Calculated properties

[r²SCAN] Y3IrAl3GeSi (P-6): N(EF) = 0.24 per eV per atom
[r²SCAN] Pd8Al2Sn (Immm): N(EF) = 0.31 per eV per atom
[r²SCAN] WMo2 (Fmmm): N(EF) = 0.48 per eV per atom
[r²SCAN] BaMgAl2Sn (Imm2): N(EF) = 0.25 per eV per atom
[r²SCAN] MoPd12Sn3 (P4/mmm): N(EF) = 0.33 per eV per atom
[r²SCAN] NbNiRhCu (I-4m2): N(EF) = 0.47 per eV per atom
[r²SCAN] ErV2Ga4 (I4/mmm): N(EF) = 0.48 per eV per atom
[r²SCAN] Au8Zn2Si (Immm): N(EF) = 0.29 per eV per atom
[r²SCAN] Cu4CoS4 (I-42m): N(EF) = 0.12 per eV per atom
[r²SCAN] UPtGe (Pnma): N(EF) = 0.56 per eV per atom
[r²SCAN] Ti5Rh6In (P2/m): N(EF) = 0.48 per eV per atom
[r2SCAN+rVV10] BaRh4Sb12 (Im-3): N(EF) = 0.46 per eV per atom